Calculated properties

Crystal  System  Method  Result
the first transition state in the aqueous cleavage of the Ge-Sn bond of GeH3-SnH3 (a cluster model of GeSn) by F⁻  3 further explicit waters, etchant at 1 mol/L, direct path with no adduct; at this point: Ge-F forms, Ge-O forms and Ge-Sn breaks  B3LYP-D4/C-PCM  Ge-Sn bond distance (bond to the leaving group) 4.313 angstrom; magnitude of the imaginary vibrational frequency 58 cm-1
aqueous-phase GeH2(OH)-SnH3  dash indicates the target bond, before onset of attack  B3LYP-D4/C-PCM  Ge-Sn bond distance (bond to the leaving group) 2.619 angstrom
second intermediate in the aqueous oxidation of the Ge-Sn bond of GeF3-SnH3 (a cluster model of GeSn) by H2O2  3 further explicit waters, etchant at 1 mol/L, multistep oxidation; at this point: adduct  B3LYP-D4/C-PCM  Ge-Sn bond distance (bond to the leaving group) 2.650 angstrom; d(Ge–O) of the new bond 2.212 angstrom; entering group–reaction centre–leaving group bond angle 90 °
fifth transition state in the aqueous cleavage of the Ge-Sn bond of GeF3-SnH3 (a cluster model of GeSn) by HF  3 further explicit waters, etchant at 1 mol/L, associative path; at this point: H transfer  B3LYP-D4/C-PCM  Ge-Sn bond distance (bond to the leaving group) 5.250 angstrom; magnitude of the imaginary vibrational frequency 1208 cm-1
third intermediate in the aqueous cleavage of the Ge-Sn bond of GeF3-SnH3 (a cluster model of GeSn) by HF2⁻  3 further explicit waters, etchant at 1 mol/L, associative path; at this point: with the bond broken and a new group on the center  B3LYP-D4/C-PCM  Ge-Sn bond distance (bond to the leaving group) 4.807 angstrom
TS2 for Ge–Sn bond cleavage in Ge(OH)3-SnH3 (GeSn cluster model) by aqueous HF2⁻  3 further explicit waters, etchant at 1 mol/L, associative path; at this point: Ge-Sn breaks  B3LYP-D4/C-PCM  Ge-Sn bond distance (bond to the leaving group) 3.781 angstrom; magnitude of the imaginary vibrational frequency 42 cm-1